With PBE, we obtain for Sr2HfTiO6 (Amm2) (+3% biaxial strain in the (100) plane) a longest Sr–neighbour distance in the first coordination sphere of 3.439 Å and a strain component in the direction normal to (100) of -1.706 %.

With r2SCAN, we obtain for trigonal Ti2CuAl (P3m1) a cell volume per atom of 15.4 Å³/atom.

With PET-OMat-S (machine-learned potential), we obtain for Zr2AgIn (P4mm) an E_form of -0.09 eV/atom.

Calculations on cubic cesium hexabromostannate(IV) with LDA yield a Poisson's ratio from the Hill-averaged bulk and shear moduli of 0.290, a longitudinal acoustic velocity (polycrystalline average) of 2.635 km/s, a transverse elastic wave velocity in the polycrystal of 1.433 km/s and a Debye temperature derived from elastic moduli of 150.1 K.